- Pd2Ni2GeSi (P4mm): optB86b-vdW density of states within about 0.4 eV of the Fermi energy 0.208 states/eV per atom
- Zr6ZnSb2 (P-62m): LDA density of states within about 0.2 eV of the Fermi energy 0.672 states/eV per atom